Computed values

SiC (space group P3m1, trigonal) by r²SCAN (remark: doubtful: it includes the strain energy of another functional's geometry) -> energy difference ΔE with respect to the P63mc phase 1.01 meV/atom